- TiIr3O8 in C2/m: vdW-DF DOS within ~0.4 eV of EF 0.442 states/eV per atom
- FeCr2O4 in Fd-3m, uniaxial strain ε = +2% along [110]: DFT-PBEsol (remark: doubtful) DOS within ~0.4 eV of EF 0.452 states/eV per atom, spin polarization near EF 86.74 %
- PdPt2Co3O6 in C2/m, at 8 GPa: DFT-PBEsol DOS within ~0.4 eV of EF 0.267 states/eV per atom
- Ti5Ge3 in P63/mcm: DFT-PBE DOS within ~0.4 eV of EF 0.772 states/eV per atom